First-principles data

Crystal & Symmetry & System & Theory & Remark & Result \\
\hline
gaseous IrF⁻ & - & quartet, anion of: iridium monofluoride & B2GP-PLYP-D3(BJ)//ωB97X-D3(BJ) & - & electronic energy of the S = 1/2 state relative to the S = 3/2 state 0.33 eV \\
the reaction CCHCHCCHC* → CHCCHCHC* + C* on Rh(111) precovered with 4.0 N per nm² & - & 1.01 nm² cell & rev-vdW-DF2 & not checked against measurements; the layer rearranges into a higher form than its reference, and a lower one may exist & reaction energy for separately adsorbed reactants and products 0.30 eV \\
TiC & #225 & manganese diffusion by exchange with a vacancy, occupying the C lattice site, associated with a missing C atom & PBEsol on r2SCAN geometries & not checked against measurements & solute–vacancy binding energy (positive = attractive) 0.10 eV \\
Si30C10O55H30 model of organosilicate glass (SiCOH) with a methyl-to-silicon ratio of 1:3 & - & reaction Si-O + NH3 → Si-NH2 + H-O of one molecule with one Si-O bond, min. found across such bonds & r2SCAN+rVV10 & this method missed its lab check on reaction energies; the glass is a bond-switching model & E(product) − E(empty glass) − E(free molecule) -0.20 eV \\
+2 charge state of a peroxide created by self-trapping of holes in a-In-Zn-O (In-to-Zn ratio of 1 to 3) & - & on atoms within a few Å of an O site at the top of the valence band, originally bonded to Zn at 1.93 Å, Zn at 1.96 Å, Zn at 1.97 Å, Zn at 2.01 Å, Fermi level at the conduction band minimum, against the perfect film & r2SCAN meta-GGA & a learned potential made the glass; not checked against measurements, and a related check on crystals missed; one site in one model; the holes would rather be in the valence band & formation energy of the defect in the +2 charge state 2.47 eV \\
a-C:H with 36 at.% H (modeled as C96H54) & - & one CO molecule, TS geometry at one supercell's bottleneck, centred 1.78 Å from the nearest atom of the empty host, with a closest C–H contact of 1.85 Å & r2SCAN+rVV10 & the glass is a bond-switching model; for the intact gas, which may also react with the glass; a lower path may be missing & sum of the net Bader charges of the molecule's atoms -0.09 e; bond length of the molecule 1.146 Å; largest atomic displacement u_max (glass atoms only) 0.38 Å; distortion energy of the glass matrix 0.29 eV \\
β-Ga2O3 & C2/m & C on O's site next to N on O's site, charge -1, at a 3-fold site of O, C1 but nearly Cs symmetry, local vibrational mode: the 2nd highest of 2, shared by the defect's C and N & PBEsol at r2SCAN's lattice & its lab check passed, but had no case like this; may lie within the host's longitudinal optical band & harmonic wavenumber 855 cm^-1 \\
clean TiN (100) facet & - & reaction [C4H10O3Si]H* + MoCl5 → [C4H10O3Si]MoCl4* + HCl at a full inhibitor layer of butyltrihydroxysilane (bound by Si(nBu)(OH)3 → SiC4H11O3* + ½ H2; 5.6 per nm²), less one molecule per cell,, at a gas pressure of 10 Pa, in a 1.78 nm² simulation cell & transition-state theory on optB88-vdW//r2SCAN+rVV10 & not checked against measurements; the adsorbed precursor is ionized, so this holds only at about one per cell; with estimated vibrations & log10 of the site-normalized net reaction rate in s⁻¹ at 250 °C, with competing channels neglected -6.8; log10 of the site-normalized net reaction rate in s⁻¹ at 400 °C, with competing channels neglected -5.3; log10 of the site-normalized net reaction rate in s⁻¹ at 550 °C, with competing channels neglected -4.7 \\
Ti(CH3)Cl3* → TiCl3* + CH3* reaction on aluminum-terminated γ-TiAl(110) & - & - & harmonic transition-state theory on r2SCAN+rVV10//rev-vdW-DF2 & the same calculation in rev-vdW-DF2 missed its lab check on barriers; the slab's lower magnetic state isn't used & log10 of the forward rate constant in s⁻¹ at 200 °C 6.0; log10 of the forward rate constant in s⁻¹ at 300 °C 7.4; log10 of the forward rate constant in s⁻¹ at 400 °C 8.4; base-10 logarithm of the reactive sticking coefficient at 300 °C 0.0 \\
amorphous mixed oxide of indium, gallium and zinc in the atomic proportions 2:1:2 & - & Zn atom (bonded to 4 O; 2.32 Å from the defect) at interstitial H (charge -1; as a hydroxyl; nearest metals Zn at 2.3 Å, In at 2.5 Å, Zn at 2.5 Å, In at 2.6 Å and Ga at 2.7 Å) & HSE06 on r2SCAN geometries & such values missed their lab check; a learned potential made the glass; it may ionize in a larger cell; metals trap two of the electrons, and in HSE06 such forms are almost never as stable as charge +1; includes a lasting rearrangement of the glass & electric quadrupole interaction constant C_Q(⁶⁷Zn) 22.5 MHz \\
the reactant complex of the gas-phase oxidative addition Co(CO)2(NO) + CH3OH → CoH(CH3O)(CO)2(NO) & - & singlet & ωB97M-V//ωB97X-D3(BJ) & not checked against measurements; spin-contaminated & enthalpy minus the summed enthalpies of the isolated reactants, all at 298 K -61.2 kJ mol⁻¹ \\
gaseous furan & - & - & binary-encounter-Bethe (BEB) theory on Hartree-Fock orbitals with an ωB97M-V threshold & - & maximum total electron-impact ionization cross section 9.51 Å² \\
wurtzite Ga0.75Sc0.25N alloyed with B at 12.5% of the cation sites & - & zero external stress, random alloy modelled by one Ga30Sc12B6N48 SQS & r2SCAN+rVV10 & this method missed its lab check & ion-clamped dielectric constant perpendicular to c 5.80; ε_∞,∥ 5.93 \\
hydrogen interstitial (H_i) in amorphous In-Ga oxide with In:Ga = 1:2 & - & sample mean, E_F at the conduction-band edge, referenced to ½H2 & HISS & a learned potential made the glass; the activation energy is too high, to judge by measurements & E_f + E_m (lowest formation energy, long-range migration barrier), q = +1 0.94 eV \\
Hf(N(CH3)2)4 adsorbed on Hf/N-terminated HfN(100) & - & - & detailed balance with unit sticking on optB88-vdW//rev-vdW-DF2 & the same calculation in rev-vdW-DF2 missed its lab check on binding energies; the program warned about an electronic state & log10 of the desorption rate constant in s⁻¹ at 200 °C -13.1; log10 of the desorption rate constant in s⁻¹ at 300 °C -6.8; log10 of the desorption rate constant in s⁻¹ at 400 °C -2.4 \\
initially clean Ru(0001) after adsorption of 1.3 Cl atoms per nm² & - & surface area of 0.76 nm² per cell & r2SCAN+rVV10 & - & initial-state mean Bader charge of the surface ruthenium atoms that go on to bond 1 added Cl -0.06 e; mean net atomic charge (Bader) after modification, surface Ru with 1 added Cl neighbors 0.08 e; starting mean length of the surviving Ru–Ru back bonds at surface Ru to which 1 added Cl will be bonded 2.656 Å; final mean length of surviving Ru–Ru back bonds at surface Ru coordinated by 1 added Cl 2.673 Å \\
rhombohedral Bi2Te3 & #166 & chromium interstitial defect (Cr_i) & DD-RSH-CAM & - & minimum Cr–Te interatomic distance in charge state +2 2.86 Å; minimum Cr–Te interatomic distance in charge state +1 2.90 Å \\
V-doped 2H-MoS2 (P63/mmc) with 2% of Mo sites substituted (3.7×10²⁰ cm⁻³) & - & layered bulk, periodic dopants (q = 0), undoped r2SCAN+rVV10 cell, w/o SOC & TASK on r2SCAN+rVV10 geometries & not checked against measurements & E_VBM − E_F of the pure host at equal hole concentration with a homogeneous compensating background charge 0.252 eV \\
the (011) surface of non-polar orthorhombic (Pbcn) HfO2 & - & with water at a chemical potential of -1.5 eV from a free molecule's energy at 0 K, lowest termination found & r2SCAN+rVV10 & not checked against measurements & surface energy 2.07 J/m²; water coverage 0 H2O per nm² \\
amorphous InGaZnO4 of low density (5.53 g/cm³) & - & Ga atom (bonded to 4 O at 1.80 to 1.91 Å) (the lower in coupling of 2 such), defect-free, quenched sample 5 & r2SCAN with semicore states & such values missed their lab check; a learned potential made the glass & ⁷¹Ga C_Q 19.9 MHz \\
bilayer HfS2 (antiparallel, AbC AcB stacking) & - & biaxial strain ε = +2%, site order: bottom to top, uppercase = anion & optB86b-vdW & not checked against measurements & electrostatic potential step Δφ across the slab (vacuum above minus below) 25.7 mV; wavenumber of the rigid-layer shear mode 13.5 cm^-1; interlayer breathing mode of rigid layers 31.0 cm^-1; ⟨φ⟩_top − ⟨φ⟩_bottom (layer averages of the electrostatic potential at the atoms) 19.3 mV \\
gaseous Hf(vinyl)(NMe2)3 & - & - & PBE0-D3(BJ) & - & permanent electric dipole moment 1.41 D; HOMO energy level -6.09 eV; computed E_LUMO − E_HOMO 5.73 eV; zero-point vibrational energy (ZPVE) 747.3 kJ mol⁻¹; standard molar entropy S°_m(298 K) 599 J/(mol K); ω of the strongest IR band (harmonic) 2970 cm^-1 \\
hydrogenated amorphous silicon carbonitride (SiCN:H) with 39% H (modelled as Si36N22C28H54) & - & reaction Si-N + NH3 → Si-NH2 + H-N of one molecule with one Si-N bond, at one 1.72 Å bond picked as typical, with the attacked Si bonded to 2 N and 2 C, and the leaving N to 3 Si at angles of 113° and 121° to the bond & r2SCAN+rVV10 & this method missed its lab check on reaction energies; the glass is a bond-switching model; other bonds change too; the attacked bond doesn't fully break & ΔG of reaction at 25 °C, 1 bar per gas 2.01 eV; ΔG of reaction at 400 °C, 1 bar per gas 2.65 eV; ΔG of reaction at 900 °C, 1 bar per gas 3.45 eV \\
amorphous In-Ga oxide (In:Ga = 1:1) & - & O atom (bonded to 4 In; 3.78 Å from the defect) at interstitial H (charge -1; as a hydroxyl; nearest metals Ga at 2.3 Å, In at 2.5 Å, In at 2.8 Å, In at 3.1 Å and In at 3.4 Å) & LAK on r2SCAN geometries & such values missed their lab check; a learned potential made the glass; metals trap two of the electrons, and in HSE06 such forms are almost never as stable as charge +1; includes a lasting rearrangement of the glass & electric quadrupole coupling constant C_Q of the O-17 nucleus -2.11 MHz \\
InP & #216 & (111) biaxial tension, equal in-plane strains, zero out-of-plane normal stress & r2SCAN meta-GGA & - & biaxial elastic modulus M at small strain 145 GPa \\
clean Co(0001) surface & - & reaction MoF6 → MoF5* + F*, A = 0.84 nm² per cell & RPBE//r2SCAN+rVV10 & not checked against measurements; other bonds change too & adsorbed-product state energy with respect to the isolated reactants (with annealing of the surface) 0.18 eV \\
tetragonal SnO2 (P42/mnm) with 4.17% of the Sn atoms replaced by Ce (1.1×10²¹ cm⁻³) & - & neutral dopants in a periodic supercell, undoped r2SCAN lattice parameters, without SOC & TASK on r2SCAN geometries & not checked against measurements & scattering potential of the dopant for conduction electrons (product of cell volume and r.m.s. matrix element, wave vector change 0.65 Å⁻¹, 1.50 eV from the band edge) 36 eV Å³ \\
InAl7N8 & Cm & interstitial As, an ordered alloy & r2SCAN with HSE06 band edges & a lower state may be missing; the host's gap may be too narrow & charge-state transition level (+/0) referenced to the VBM 2.27 eV; charge-state transition level (+/0) under the CBM 2.26 eV \\
wurtzite AlN with Ca on 8.33% of the cation sites and Hf on 8.33% of the cation sites & - & (0001) film at -1% biaxial strain, one quasi-random Al40Ca4Hf4N48 cell & r2SCAN+rVV10 & - & average Born dynamical charge of N transverse to the c axis -2.62 e; mean Z*_∥(N), parallel to c -2.78 e \\
reaction AlH2(Cp)* → AlH2* + (Cp)* on Al/Ni-terminated NiAl(110) & - & - & harmonic transition-state theory on rev-vdW-DF2 & this method missed its lab check on barriers; no saddle was found on the path & log10 of the forward rate constant in s⁻¹ at 200 °C 6.4; log10 of the forward rate constant in s⁻¹ at 300 °C 7.5; log10 of the forward rate constant in s⁻¹ at 400 °C 8.3; base-10 logarithm of the per-site reverse rate constant in s⁻¹ at 300 °C and unit coverages 10.5; base-10 logarithm of the reactive sticking coefficient at 300 °C 0.0 \\
gaseous NbMe2 & - & name: dimethylniobium & CCSD(T)//ωB97X-D3(BJ) & not checked against measurements; a ground state's spin is unsure & electron affinity E(optimized neutral) − E(optimized anion) 0.66 eV; anion vertical electron detachment energy (VEDE) 0.81 eV \\
gaseous RuCpH(CO)⁺ & - & doublet, cation of: carbonyl(cyclopentadienyl)hydridoruthenium & ωB97X-D3(BJ) & - & Hirshfeld spin population of the monatomic H ligand on the central Ru 0.04; Hirshfeld spin density on the CO ligand 0.04 \\